DFT results

formula, symmetry, case, method, result
ordered MgS0.5Te0.5, I-42d, -, HSE06 hybrid DFT, G_H 16.94 GPa; E_VRH 45.51 GPa; second-order elastic constant C11 60.72 GPa; second-order elastic constant C12 40.96 GPa; second-order elastic constant C13 42.59 GPa; second-order elastic constant C33 62.61 GPa
(100)-oriented Sc3SiN surface, P4/mbm, thickness t = 12.1 Å, PET-OMAD-S (machine-learned potential), specific surface energy 1.33 J m-2
(101)-oriented NiCr4V5 surface, P4/mmm, thickness t = 5.7 Å, r2SCAN meta-GGA, vacuum work function 3.75 eV
PbAt2, R-3m, "2D sheet, 2-layer", HSE06 hybrid DFT, VBM depth below vacuum 6.20 eV